According to r²SCAN+rVV10, the reaction BH* → B* + H* (decomposition of an adsorbed fragment; the group's H moves to a surface Si atom that is bonded to its site) bridging neighbouring atoms of two dimers in one row (Si and Si) on Si(001)-(2×1) with no spectator adsorbates around the reaction site (2.36 nm² simulation cell) (remark: a state with two lone dangling bonds may have a lower, spin-polarized form; its electronic state is in doubt; the surface rearranged as it relaxed) has a length of the newly formed H-Si bond in the product of 1.49 Å.
At the r²SCAN+rVV10 level, the reaction PH2* → PH* + H* (decomposition of an adsorbed fragment; the group's H moves to a surface Si atom that is two bonds from its site, and its P atom bonds to a surface Si atom that is two bonds from its site) at the two atoms of one dimer (Si-PH2 and Ge-H) on Si(001)-(2×1) with no spectator adsorbates around the reaction site (2.36 nm² simulation cell) (remark: a bare dimer is flat rather than buckled in some state) shows a length of the newly formed H-Si bond in the product of 1.49 Å and a length of the newly formed P-Si bond in the product of 2.40 Å.